Compound, System, Functional, Remark, Result
non-crystalline TiO2, "reaction Ti-O + H2 → Ti-H + H-O of one molecule with one Ti-O bond, initial state with the molecule next to one 1.83 Å bond chosen for a low-lying TS, where the attacked Ti has 6 O neighbors and the leaving O has 2 Ti, at 146° to that bond", r2SCAN+rVV10, a learned potential made the glass, partial charge of the attacked titanium from Bader analysis 2.32 e; Bader charge on the leaving O atom -1.08 e; net Bader charge on the reacting molecule's attacking H 0.00 e; q_Bader(transferred H) -0.01 e
amorphous TiSi2O6, "reaction Ti-O + H2O → Ti-OH + H-O of one molecule with one Ti-O bond, at one 1.79 Å bond picked as typical, with the attacked Ti bonded to 4 O, and the leaving O to 1 Si and 1 Ti at an angle of 165° to the bond, with the molecule beside it, before it reacts", r2SCAN+rVV10, a learned potential made the glass; other bonds change too, partial charge of the attacked titanium from Bader analysis 2.33 e; Bader charge on the leaving O atom -1.41 e; partial charge (Bader) on the molecule's O -1.31 e; q_Bader(transferred H) 0.66 e